First-principles data

gas-phase dissociation SnCl4(NCMe) → SnCl3(NCMe) + Cl, NCMe: acetonitrile by r2SCAN-D4//ωB97X-D3(BJ) (remark: not checked against measurements) -> bond dissociation energy (BDE) at 0 K 3.37 eV
gas-phase dissociation pyrrole → C4H4N (SMILES C1=C[N]C=C1) + H by CCSD(T)//ωB97X-D3(BJ) (remark: not checked against measurements) -> bond dissociation energy (BDE) at 0 K 4.02 eV
the gas-phase dissociation WOCl4(C2H4) → WOCl3(C2H4) + Cl by r2SCAN-D4//ωB97X-D3(BJ) (remark: not checked against measurements) -> bond dissociation energy (BDE) at 0 K 2.91 eV
the gas-phase dissociation Ga(NMe3) → Ga + NMe3 by r2SCAN-D4//ωB97X-D3(BJ) (remark: not checked against measurements) -> bond dissociation energy (BDE) at 0 K 0.58 eV
the gas-phase dissociation CuH(hfac) → Cu(hfac) + H, hfac: hexafluoroacetylacetonato by B2GP-PLYP-D3(BJ)//ωB97X-D3(BJ) (remark: not checked against measurements; the double hybrid and the other functionals disagree) -> bond dissociation energy (BDE) at 0 K 1.04 eV
gas-phase dissociation Ta(O)H(OiPr)2 → TaO(OiPr)2 + H by r2SCAN-D4//ωB97X-D3(BJ) (remark: not checked against measurements) -> bond dissociation energy (BDE) at 0 K 3.41 eV
reaction In(O)H(g) → InO(g) + H(g) by CCSD(T)//ωB97X-D3(BJ) (remark: not checked against measurements) -> bond dissociation energy (BDE) at 0 K 2.59 eV
the gas-phase dissociation As(NH2) → As + NH2 by ωB97M-V//ωB97X-D3(BJ) (remark: not checked against measurements; a ground state's spin is unsure) -> bond dissociation energy (BDE) at 0 K 2.64 eV
unimolecular gas-phase decomposition of AlH(NH₃) to AlH + NH₃ by ωB97M-V//ωB97X-D3(BJ) (remark: not checked against measurements) -> bond dissociation energy (BDE) at 0 K 0.48 eV
reaction WO₂Cl(g) → WO₂(g) + Cl(g) by B2GP-PLYP-D3(BJ)//ωB97X-D3(BJ) (remark: not checked against measurements) -> bond dissociation energy (BDE) at 0 K 4.89 eV
the gas-phase dissociation guan → (CH3)2NC(N)NCH(CH3)2 + iPr, parent molecule: the neutral radical of the N,N'-diisopropyl-2-dimethylamidoguanidinato ligand by B2GP-PLYP-D3(BJ)//ωB97X-D3(BJ) (remark: not checked against measurements) -> bond dissociation energy (BDE) at 0 K 3.03 eV
reaction ClF₄(g) → ClF₃(g) + F(g) by r2SCAN-D4//ωB97X-D3(BJ) (remark: not checked against measurements) -> bond dissociation energy (BDE) at 0 K 1.15 eV
the gas-phase dissociation Al(SiMe3)Cl2 → AlCl2 + SiMe3 by B2GP-PLYP-D3(BJ)//ωB97X-D3(BJ) (remark: not checked against measurements) -> bond dissociation energy (BDE) at 0 K 3.07 eV
the gas-phase dissociation SiF2I2 → SiF2I + I by r2SCAN-D4//ωB97X-D3(BJ) (remark: not checked against measurements) -> bond dissociation energy (BDE) at 0 K 3.08 eV
unimolecular gas-phase decomposition of SiCl(NCO) to SiCl + NCO by PBE0-D3(BJ)//ωB97X-D3(BJ) (remark: not checked against measurements) -> bond dissociation energy (BDE) at 0 K 4.67 eV
unimolecular gas-phase decomposition of Co(CO)₂(NO)(N₂) to Co(CO)(NO)(N₂) + CO by B2GP-PLYP-D3(BJ)//ωB97X-D3(BJ) (remark: not checked against measurements) -> bond dissociation energy (BDE) at 0 K 1.47 eV
reaction POI₂(g) → POI(g) + I(g) by PBE0-D3(BJ)//ωB97X-D3(BJ) (remark: not checked against measurements) -> bond dissociation energy (BDE) at 0 K 0.87 eV
gas-phase dissociation GaMe(vinyl) → GaMe + C2H3 by B2GP-PLYP-D3(BJ)//ωB97X-D3(BJ) (remark: not checked against measurements) -> bond dissociation energy (BDE) at 0 K 1.80 eV
gas-phase dissociation nOctSH → CH3CH2CH2CH2CH2CH2CH2CH2S + H, parent molecule: 1-octanethiol by r2SCAN-D4//ωB97X-D3(BJ) (remark: not checked against measurements) -> bond dissociation energy (BDE) at 0 K 3.54 eV
reaction SnHI₂(g) → SnI₂(g) + H(g) by CCSD(T)//ωB97X-D3(BJ) (remark: not checked against measurements) -> bond dissociation energy (BDE) at 0 K 1.20 eV
reaction RhFCl(g) → RhCl(g) + F(g) by ωB97M-V//ωB97X-D3(BJ) (remark: not checked against measurements) -> bond dissociation energy (BDE) at 0 K 3.92 eV
gas-phase dissociation 4-FC6H4NH2 → C6H6N (SMILES Nc1cc[c]cc1) + F, parent molecule: 4-fluoroaniline by r2SCAN-D4//ωB97X-D3(BJ) (remark: not checked against measurements) -> bond dissociation energy (BDE) at 0 K 5.30 eV
reaction CrCl₄(g) → CrCl₃(g) + Cl(g) by PBE0-D3(BJ)//ωB97X-D3(BJ) (remark: not checked against measurements) -> bond dissociation energy (BDE) at 0 K 2.41 eV
gas-phase dissociation Si(nPr)F3 → Si(nPr)F2 + F by PBE0-D3(BJ)//ωB97X-D3(BJ) (remark: not checked against measurements) -> bond dissociation energy (BDE) at 0 K 6.78 eV